Calculated properties

Zr6GaN3 (space group P2_1/m)
functional: DFT-LDA
mass density: 7.18 g/cc
formation energy with respect to competing phases: 88 meV per atom
density of states at the Fermi level: 0.65 per eV per atom